Simulation summary

an O vacancy with added H near the interface of amorphous HfO2 on amorphous InGa3Zn2O8, 2.5 Å into the amorphous InGa3Zn2O8 from interface 1 by DFT (r2SCAN) (remark: one site in one model; the passivant doesn't stay bonded at the defect; not checked against measurements) => binding energy (positive if bound) relative to a free H atom (charge +1 before and after) 3.12 eV
Ge-for-In substitution with H introduced near the bixbyite In2O3(001)/amorphous Al2O3 heterointerface, 3.7 Å into the bixbyite In2O3 from interface 1 by hybrid DFT (HSE06) (remark: one site in one model; not checked against measurements) => binding energy (positive if bound) relative to a free H atom (Fermi level at the VBM of bixbyite In2O3) 4.74 eV, binding energy (positive if bound) relative to a free H atom (Fermi level at mid-gap of bixbyite In2O3) 3.44 eV, binding energy (positive if bound) relative to a free H atom (Fermi level at the CBM of bixbyite In2O3) 2.14 eV
regular As-As bond with added H near the interface of Al2O3 on As-terminated In0.5Ga0.5As(001), 1.2 Å into the In0.5Ga0.5As from interface 1, the upper As-terminated (001) face of In0.5Ga0.5As against Al2O3 by HISS (remark: one site in one model; includes a wider rearrangement of the stack; not checked against measurements) => binding energy (positive if bound) relative to a free H atom (charge +2 before and after) 2.51 eV, binding energy (positive if bound) relative to a free H atom (charge +1 before and after) 3.11 eV, binding energy (positive if bound) relative to a free H atom (Fermi level at the VBM of In0.5Ga0.5As) 3.11 eV, binding energy (positive if bound) relative to a free H atom (Fermi level at mid-gap of In0.5Ga0.5As) 2.76 eV, binding energy (positive if bound) relative to a free H atom (Fermi level at the CBM of In0.5Ga0.5As) 2.34 eV
an O vacancy with added H near the interface of amorphous HfO2 on amorphous InGaZnO4, 1.0 Å into the amorphous InGaZnO4 from interface 1 by HISS (remark: one site in one model; not checked against measurements) => binding energy (positive if bound) relative to a free H atom (charge 0 before and after) 1.80 eV
N dangling bond (backed by two Si) with added H near the interface of SiO2 on Si3N4, 0.4 Å into the amorphous Si3N4 from interface 1 by hybrid DFT (HSE06) (remark: one site in one model; a lower structure may be missing; not checked against measurements) => binding energy (positive if bound) relative to a free H atom (charge 0 before and after) 5.02 eV, binding energy (positive if bound) relative to a free H atom (Fermi level at the VBM of amorphous Si3N4) 5.02 eV, binding energy (positive if bound) relative to a free H atom (Fermi level at mid-gap of amorphous Si3N4) 3.57 eV, binding energy (positive if bound) relative to a free H atom (Fermi level at the CBM of amorphous Si3N4) 1.35 eV
V_O–H complex near the a-SiO2/a-InGaZnO4 interface, 0.7 Å into the amorphous InGaZnO4 from interface 2 by HISS (remark: one site in one model; a lower structure may be missing; not checked against measurements) => binding energy (positive if bound) relative to a free H atom (Fermi level at the CBM of amorphous InGaZnO4) 2.52 eV
an O vacancy with added H near the interface of SiO2 on the polar faces of 4H-SiC, 0.9 Å into the amorphous SiO2 from interface 1, the Si face, (0001), of 4H-SiC against SiO2 by DFT (r2SCAN) (remark: one site in one model; not checked against measurements) => binding energy (positive if bound) relative to a free H atom (charge +1 before and after) 4.01 eV, binding energy (positive if bound) relative to a free H atom (Fermi level at the VBM of 4H-SiC) 3.45 eV
defect complex of Ti_Ga and H near the interface of amorphous Al2O3 on amorphous InGaZnO4, 2.2 Å into the amorphous InGaZnO4 from interface 1 by DFT (r2SCAN) (remark: one site in one model; not checked against measurements) => binding energy (positive if bound) relative to a free H atom (Fermi level at the VBM of amorphous InGaZnO4) 4.61 eV, binding energy (positive if bound) relative to a free H atom (Fermi level at mid-gap of amorphous InGaZnO4) 3.85 eV, binding energy (positive if bound) relative to a free H atom (Fermi level at the CBM of amorphous InGaZnO4) 3.10 eV
V_O–H complex near the a-Al2O3/a-In3GaZn2O8 interface, 0.4 Å into the amorphous In3GaZn2O8 from interface 1 by DFT (r2SCAN) (remark: one site in one model; not checked against measurements) => binding energy (positive if bound) relative to a free H atom (charge +1 before and after) 3.54 eV
Cl on S's site with added H near the interface of amorphous HfO2 on monolayer MoS2, 1.3 Å into the monolayer MoS2 from interface 1 by HSE06+D3(BJ) (remark: one site in one model; a lower electronic state wasn't relaxed; includes a wider rearrangement of the stack; its depth differs with its charge; not checked against measurements) => binding energy (positive if bound) relative to a free H atom (Fermi level at the CBM of monolayer MoS2) 2.16 eV
V_O–H complex near the a-HfO2/a-In3GaZn2O8 interface, 6.4 Å into the amorphous In3GaZn2O8 from interface 1 by DFT (r2SCAN) (remark: one site in one model; the passivant doesn't stay bonded at the defect; not checked against measurements) => binding energy (positive if bound) relative to a free H atom (charge +1 before and after) 3.34 eV
SiO2/Si0.75Ge0.25(110) strained to Si, Si dangling bond (backed by three Si, a centre of the Pb family) with added H near the interface, 0.8 Å into the Si0.75Ge0.25 from interface 2 by HISS (remark: one site in one model; a lower structure may be missing; the same calculation in HSE06 missed its lab check) => binding energy (positive if bound) relative to a free H atom (charge 0 before and after) 3.42 eV, binding energy (positive if bound) relative to a free H atom (Fermi level at the VBM of Si0.75Ge0.25) 3.40 eV, binding energy (positive if bound) relative to a free H atom (Fermi level at mid-gap of Si0.75Ge0.25) 3.42 eV, binding energy (positive if bound) relative to a free H atom (Fermi level at the CBM of Si0.75Ge0.25) 3.42 eV
defect complex of Al_Ga and H near the interface of amorphous Al2O3 on amorphous InGa3Zn2O8, 2.1 Å into the amorphous InGa3Zn2O8 from interface 1 by hybrid DFT (HSE06) (remark: one site in one model; not checked against measurements) => binding energy (positive if bound) relative to a free H atom (Fermi level at the VBM of amorphous InGa3Zn2O8) 5.57 eV, binding energy (positive if bound) relative to a free H atom (Fermi level at mid-gap of amorphous InGa3Zn2O8) 4.14 eV, binding energy (positive if bound) relative to a free H atom (Fermi level at the CBM of amorphous InGa3Zn2O8) 2.71 eV
H-decorated O dangling bond at an Al–O–Al site near the interface of monolayer MoS2 capped with amorphous Al2O3, 0.9 Å into the amorphous Al2O3 from interface 2 by HISS (remark: one site in one model; a lower structure may be missing; not checked against measurements) => binding energy (positive if bound) relative to a free H atom (Fermi level at the VBM of monolayer MoS2) 4.91 eV, binding energy (positive if bound) relative to a free H atom (Fermi level at mid-gap of monolayer MoS2) 3.84 eV, binding energy (positive if bound) relative to a free H atom (Fermi level at the CBM of monolayer MoS2) 2.77 eV
Ge dangling bond (backed by three Ge) with added H near the interface of GeO2 on Ge(001) (model 2), 0.0 Å into the Ge from interface 2 by HISS (remark: one site in one model; a lower structure may be missing; not checked against measurements) => binding energy (positive if bound) relative to a free H atom (charge 0 before and after) 3.16 eV, binding energy (positive if bound) relative to a free H atom (Fermi level at the VBM of Ge) 3.16 eV, binding energy (positive if bound) relative to a free H atom (Fermi level at mid-gap of Ge) 2.96 eV, binding energy (positive if bound) relative to a free H atom (Fermi level at the CBM of Ge) 2.49 eV
a Si dangling bond (backed by three Si) with added H near the interface of HfO2 on Si(001), 0.6 Å into the Si from interface 1, the upper (001) face of Si against HfO2 by DFT (r2SCAN) (remark: one site in one model; a lower structure may be missing; the same calculation in HSE06 missed its lab check) => binding energy (positive if bound) relative to a free H atom (charge 0 before and after) 3.30 eV, binding energy (positive if bound) relative to a free H atom (Fermi level at the VBM of Si) 3.30 eV, binding energy (positive if bound) relative to a free H atom (Fermi level at mid-gap of Si) 3.30 eV, binding energy (positive if bound) relative to a free H atom (Fermi level at the CBM of Si) 3.16 eV
V_O–H complex near the a-Al2O3/a-InGaZn4O7 interface, 0.7 Å into the amorphous Al2O3 from interface 1 by HISS (remark: one site in one model; includes a wider rearrangement of the stack; a lower structure may be missing; the passivant doesn't stay bonded at the defect; its depth differs with its charge; not checked against measurements) => binding energy (positive if bound) relative to a free H atom (charge +2 before and after) 0.80 eV, binding energy (positive if bound) relative to a free H atom (Fermi level at the VBM of amorphous InGaZn4O7) 6.11 eV, binding energy (positive if bound) relative to a free H atom (Fermi level at mid-gap of amorphous InGaZn4O7) 4.41 eV, binding energy (positive if bound) relative to a free H atom (Fermi level at the CBM of amorphous InGaZn4O7) 2.71 eV
an N dangling bond (backed by two Si) with added H near the interface of Si2N2O on Si(001), 4.7 Å into the amorphous Si2N2O from interface 2 by DFT (r2SCAN) (remark: one site in one model; a lower structure may be missing; not checked against measurements) => binding energy (positive if bound) relative to a free H atom (Fermi level at the VBM of Si) 4.49 eV, binding energy (positive if bound) relative to a free H atom (Fermi level at mid-gap of Si) 4.11 eV, binding energy (positive if bound) relative to a free H atom (Fermi level at the CBM of Si) 3.73 eV
regular Si-Si bond with added H near the interface of SiO2 on Si(001), 0.2 Å into the amorphous SiO2 from interface 2 by DFT (r2SCAN) (remark: one site in one model; the passivant doesn't stay bonded at the defect; the defect moves or rebonds away from this site; not checked against measurements) => binding energy (positive if bound) relative to a free H atom (charge 0 before and after) 1.28 eV, binding energy (positive if bound) relative to a free H atom (Fermi level at the VBM of Si) 1.82 eV, binding energy (positive if bound) relative to a free H atom (Fermi level at mid-gap of Si) 1.44 eV
O vacancy with added H near the interface of SiO2 on the polar faces of GaN, 0.7 Å into the amorphous SiO2 from interface 1, the Ga face, (0001), of GaN against SiO2 by hybrid DFT (HSE06) (remark: one site in one model; includes a wider rearrangement of the stack; not checked against measurements) => binding energy (positive if bound) relative to a free H atom (charge -1 before and after) 3.35 eV, binding energy (positive if bound) relative to a free H atom (Fermi level at the CBM of GaN) 3.21 eV
defect complex of Al_Zn and H near the interface of amorphous HfO2 on amorphous InGaZn4O7, 2.3 Å into the amorphous InGaZn4O7 from interface 1 by DFT (r2SCAN) (remark: one site in one model; not checked against measurements) => binding energy (positive if bound) relative to a free H atom (Fermi level at the VBM of amorphous InGaZn4O7) 4.14 eV, binding energy (positive if bound) relative to a free H atom (Fermi level at mid-gap of amorphous InGaZn4O7) 3.48 eV, binding energy (positive if bound) relative to a free H atom (Fermi level at the CBM of amorphous InGaZn4O7) 2.82 eV
an N dangling bond (backed by two Si) with added H near the interface of Si3N4 on Si(001), 0.6 Å into the amorphous Si3N4 from interface 2 by hybrid DFT (HSE06) (remark: one site in one model; a lower structure may be missing; not checked against measurements) => binding energy (positive if bound) relative to a free H atom (Fermi level at the VBM of Si) 3.90 eV, binding energy (positive if bound) relative to a free H atom (Fermi level at mid-gap of Si) 3.34 eV, binding energy (positive if bound) relative to a free H atom (Fermi level at the CBM of Si) 2.77 eV
O vacancy with added H near the interface of orthorhombic Hf0.5Zr0.5O2(100) on amorphous SiO2, 0.7 Å into the orthorhombic Hf0.5Zr0.5O2 from interface 1 by HISS (remark: one site in one model; the passivant doesn't stay bonded at the defect; its depth differs with its charge; not checked against measurements) => binding energy (positive if bound) relative to a free H atom (charge +2 before and after) 1.16 eV
defect complex of Sn_In and H near the interface of amorphous HfO2 on amorphous In2O3, 3.0 Å into the amorphous In2O3 from interface 1 by HISS (remark: one site in one model; not checked against measurements) => binding energy (positive if bound) relative to a free H atom (Fermi level at the CBM of amorphous In2O3) 3.29 eV